DFT results

Q: What does PBEsol give for neutral antisite Ir on the vanadium sublattice in Al2Ir2Mn2TaV in P-4m2 (calculated in a cell of 32 atoms)?
A: The density of states N(E) averaged over approximately E_F ± 0.4 eV is 0.362 states/eV per atom.

Task: estimate the r2SCAN result for O at the N position (site 3 of 6) in CN6Ta5W2 in P3m1 (16.7% O doping).
Answer: density of states N(E) averaged over approximately E_F ± 0.4 eV 0.298 states/eV per atom

Task: estimate the OFR2 result for CoF6Hf in Fm-3m.
Answer: density of states N(E) averaged over approximately E_F ± 0.4 eV 0.516 states/eV per atom, spin polarisation of the electronic states near the Fermi level -100 % and largest local spin magnetic moment μ_spin 2.718 μ_B

Q: What does vdW-DF-cx give for Pt substituting for Ir in LaHf2Ir2 in I4/mmm (25% Pt)?
A: The density of states N(E) averaged over approximately E_F ± 0.4 eV is 0.750 states/eV per atom.

Q: What does SOGGA give for Ir at the Pt position (next to 3 Ni and 9 Pt) in Ni4Pt3 in R-3m (8.33% Ir doping)?
A: The density of states N(E) averaged over approximately E_F ± 0.4 eV is 1.503 states/eV per atom, the spin polarisation of the electronic states near the Fermi level is -46.05 %, the total magnetization of the cell is 12.68 μ_B and the largest local spin magnetic moment μ_spin is 0.714 μ_B.

Q: What does HSE06 give for a neutral N vacancy (next to 1 Al) in In4Al2N5As in Cm (36-atom cell)?
A: The density of states N(E) averaged over approximately E_F ± 0.4 eV is 0.121 states/eV per atom.

Q: What does PBEsol give for Pd8Ga6SnGe in R3?
A: The density of states N(E) averaged over approximately E_F ± 0.4 eV is 0.215 states/eV per atom and the energy of mixing ΔE_mix (reference states: Pd4Ga3Ge and Pd4Ga3Sn, both in space group R3) is 0.971 meV/atom.

Task: estimate the r2SCAN result for Pb at the Mg position in Mg2Pd3Sn3 in P63/mcm (substituted fraction x = 1/8).
Answer: density of states N(E) averaged over approximately E_F ± 0.4 eV 0.333 states/eV per atom

Task: estimate the HSE06 result for Ca4Cu in P-421c.
Answer: density of states N(E) averaged over approximately E_F ± 0.4 eV 0.766 states/eV per atom, arithmetic mean of the Voigt and Reuss shear moduli 6.37 GPa, Young's modulus E in the Hill approximation 17.35 GPa, stiffness matrix element C11 46.00 GPa, stiffness matrix element C12 10.17 GPa and stiffness matrix element C13 10.22 GPa

Task: estimate the HSE06 result for Mo at the Os position in B3Os2 in P63/mmc (substituted fraction x = 1/16).
Answer: density of states N(E) averaged over approximately E_F ± 0.4 eV 0.135 states/eV per atom

Task: estimate the r²SCAN+rVV10 result for Ba2S4V in I4/mmm.
Answer: density of states N(E) averaged over approximately E_F ± 0.4 eV 0.416 states/eV per atom, spin polarisation of the electronic states near the Fermi level 77.95 % and largest local spin magnetic moment μ_spin 1.155 μ_B

Q: What does PBEsol give for Fe at the Co position in CoCrP2 in P21/m (25% Fe doping)?
A: The density of states N(E) averaged over approximately E_F ± 0.4 eV is 0.725 states/eV per atom.